| Compound | Symmetry | System | Theory | Remark | Result |
|---|---|---|---|---|---|
| Ag1 La2 Pt3 Si4 | P-4m2 | neutral Si_Pt (5-fold site), 40-atom cell, chemical potentials of the pure elements | MS1 | doubtful: it includes the strain energy of another functional's geometry | defect formation energy 2.19 eV |
| TiW4 | I4/m | (101) surface, 8.6 Å film | PBEsol | - | density of states within about 0.2 eV of the Fermi level 0.855 states/eV per atom |
| K1 Te2 Y1 | R-3m | I_Te, 1 of 14 replaced | r2SCAN | - | lattice constant a 4.486 Å; lattice constant c 24.52 Å; mean distance from the doped site to its 6 nearest neighbours 3.430 Å; change in volume per atom -0.254 % |
| Mg2Au4AgZn | P4/mmm | neutral Ag-on-Au antisite, 32-atom cell, from the pure elements | PBEsol | - | defect formation energy 0.37 eV |
| Au3Ag7In2 | P2/m | Cd substituting for In, 1 in 4 | r2SCAN | - | density of states within about 0.4 eV of the Fermi level 0.302 states/eV per atom |
| LiBaP | P63/mmc | (11-20) surface, 11.2 Å film | MS2 | - | theoretical band gap 0.99 eV |
| Pd1 Pt1 Zr6 | Pm-3 | Na_Zr, 1 of 24 replaced | PET-MAD-S 1.6 (machine-learned potential) | - | substitution energy 1.80 eV |
| Al2 C1 Ta3 | P4132 | Mo_Ta, 1 of 12 replaced | r2SCAN+SOC | doubtful | substitution energy 0.63 eV |
| Ti3Pt | Pm-3n | Zn substituting for Ti, 1 in 24 | r2SCAN | - | lattice constant a 5.015 Å; mean distance from the doped site to its 14 nearest neighbours 2.911 Å; change in volume per atom -0.445 % |
| Ru1 Sc2 Zn4 | P4/nmm | - | HSE03 | - | density of states within about 0.4 eV of the Fermi level 0.197 states/eV per atom |
| Ag1 C2 Cs1 | P42/mmc | - | r2SCAN | - | theoretical widest gap near the Fermi level 2.690 eV; theoretical gap between filled and empty levels 2.690 eV |
| Cu3 Sn1 | P63/mmc | Mn_Cu, 1 of 18 replaced | PBEsol | - | density of states within about 0.4 eV of the Fermi level 0.320 states/eV per atom; spin polarisation near the Fermi level -9.95 %; net spin moment of the cell 3.411 μB; largest spin moment on one atom 3.272 μB |